Simulation summary

Compound & Space group & Method & Result \\
\hline
Tm₂Pt & Pnma & r2SCAN & partial DOS of Tm 5d states at EF per eV and Tm atom 0.90; partial DOS of Pt 5d states at EF per eV and Pt atom 0.13 \\
ordered Ta₀.₅Nb₀.₅GeAs & P4mm & r2SCAN & partial DOS of Ta 5d states at EF per eV and Ta atom 0.49; partial DOS of Nb 4d states at EF per eV and Nb atom 0.60; partial DOS of Ge 4s states at EF per eV and Ge atom 0.016; partial DOS of Ge 4p states at EF per eV and Ge atom 0.093; partial DOS of As 4s states at EF per eV and As atom 0.012; partial DOS of As 4p states at EF per eV and As atom 0.17 \\